non-crystalline SiO2 with 4.1 surface OH groups per square nanometer, reaction O-H* + HfI4 → O-HfI3* + HI, 1.45 nm² cell, gas at 10 Pa by transition-state theory on r2SCAN+rVV10 (remark: not checked against measurements; one patch of a glass that a learned potential made; the slab has a lower form) → Arrhenius activation energy of desorption of the gaseous product (250 °C) 0.24 eV, log10 of the prefactor of desorption of the gaseous product in s⁻¹ (250 °C) 15.2, log10 of the rate constant of desorption of the gaseous product in s⁻¹ (250 °C) 12.8
amorphous Ta2O5 with 4.7 OH per nm², reaction O-H* + Ru(EtCp)2 → O-Ru(EtCp)* + EtCpH (Ru(EtCp)2 = bis(ethylcyclopentadienyl)ruthenium) at a full inhibitor layer of bis(dimethylamino)dimethylsilane (bound by SiMe2(NMe2)2 + H* → SiC4H12N* + C2H7N; 3.1 per nm²), less one molecule per cell,, 1.27 nm² cell, gas at 10 Pa by transition-state theory on rev-vdW-DF2//r2SCAN+rVV10 (remark: not checked against measurements; one patch of a glass that a learned potential made; the slab has a lower form; with estimated vibrations) → Arrhenius activation energy of desorption of the gaseous product (250 °C) 1.14 eV, log10 of the rate constant of desorption of the gaseous product in s⁻¹ (250 °C) 8.7
non-crystalline HfO2 with 6.7 surface OH groups per square nanometer, reaction Mo(C6H6)2 → Mo(C6H6)* + C6H6, 1.19 nm² cell, gas at 10 Pa by transition-state theory on r2SCAN+rVV10 (remark: not checked against measurements; one patch of a glass that a learned potential made) → Arrhenius activation energy of desorption of the gaseous product (250 °C) 0.44 eV, log10 of the prefactor of desorption of the gaseous product in s⁻¹ (250 °C) 15.1, log10 of the rate constant of desorption of the gaseous product in s⁻¹ (250 °C) 10.8
amorphous MoO3 with 4.1 OH per nm² (a model of molybdenum's native oxide), reaction O-H* + Hf(NMe2)4 → O-Hf(NMe2)3* + HNMe2 (Hf(NMe2)4 = tetrakis(dimethylamido)hafnium) at a full inhibitor layer of aniline (bound by aniline + OH* → C6H6N* + H2O; 2.7 per nm²), 1.46 nm² cell, gas at 10 Pa by transition-state theory on optB88-vdW//r2SCAN+rVV10 (remark: not checked against measurements; a structure isn't fully relaxed; one patch of a glass that a learned potential made; with estimated vibrations) → Arrhenius activation energy of desorption of the gaseous product (250 °C) 0.89 eV, log10 of the rate constant of desorption of the gaseous product in s⁻¹ (250 °C) 10.1
amorphous Si3N4 surface with 4.3 NH2 nm⁻² and 4.3 NH nm⁻², reaction N-H* + SiHCl3 → N-SiHCl2* + HCl, 1.16 nm² cell, gas at 10 Pa by transition-state theory on HSE06-D3(BJ)//r2SCAN+rVV10 (remark: not checked against measurements; its edge-sharing tetrahedra may be unusually reactive; one patch of a glass that a learned potential made; the adsorbed by-product has given its proton to another atom; the slab has a lower form) → Arrhenius activation energy of desorption of the gaseous product (250 °C) 0.74 eV, log10 of the rate constant of desorption of the gaseous product in s⁻¹ (250 °C) 9.3
AlN(0001) with θ(NH2) = 0.75 and θ(NH3) = 0.25 per top-layer Al atom, reaction N-H* + MoOF4 → N-MoOF3* + HF, 1.00 nm² cell, gas at 10 Pa by transition-state theory on optB88-vdW//r2SCAN+rVV10 (remark: not checked against measurements; other bonds change too; the polar slab has an unscreened field; with estimated vibrations) → Arrhenius activation energy of desorption of the gaseous product (250 °C) 0.62 eV, log10 of the rate constant of desorption of the gaseous product in s⁻¹ (250 °C) 9.3
a-Al2O3 surface covered with fluorine at 7.2 atoms/nm², reaction F* + aniline → NHPh* + HF, 1.11 nm² cell, gas at 10 Pa by transition-state theory on HSE06-D3(BJ)//r2SCAN+rVV10 (remark: not checked against measurements; one patch of a glass that a learned potential made; the slab has a lower form) → Arrhenius activation energy of desorption of the gaseous product (250 °C) 0.29 eV, log10 of the rate constant of desorption of the gaseous product in s⁻¹ (250 °C) 12.4
non-crystalline TiO2 with 4.1 surface OH groups per square nanometer, reaction O-H* + HfCp(OMe)3 → O-Hf(C5H5)(OMe)2* + MeOH (HfCp(OMe)3 = (cyclopentadienyl)trimethoxohafnium), 1.46 nm² cell, gas at 10 Pa by transition-state theory on ωB97M-V//r2SCAN+rVV10 (remark: not checked against measurements; one patch of a glass that a learned potential made; with estimated vibrations) → Arrhenius activation energy of desorption of the gaseous product (250 °C) 1.39 eV, log10 of the rate constant of desorption of the gaseous product in s⁻¹ (250 °C) 5.0